Simulation summary

Compound; Symmetry; System; Theory; Remark; Result
HfS2; -; freestanding sheet; DFT-LDA; -; "lattice parameter a 3.564 angstrom; thickness excluding van der Waals radii 2.877 angstrom"
Ge4Si; R-3m; Al-for-Si substitution (Al_Si), 1 in every 14 substituted; r2SCAN+rVV10; doubtful: it includes the strain energy of another functional's geometry; substitution energy 0.11 eV
NbSeTe; Cm; neutral Te-site vacancy (V_Te) (site 1 of 3), supercell size: 27 atoms; DFT (PBE); -; density of electronic states g(E) within roughly 0.4 eV on either side of the Fermi level 0.472 states/eV per atom
GaIn3As2Sb2; Cm; (0 1 0) slab, 6.6 Å thick layer; HSE06 hybrid DFT; -; calculated Eg (direct) 1.107 eV